Crystal & Symmetry & Functional & Volume [A^3/atom] \\
\hline
monoclinic HfNb$_2$TiC$_4$ & P2/m & DFT-LDA & 10.8 \\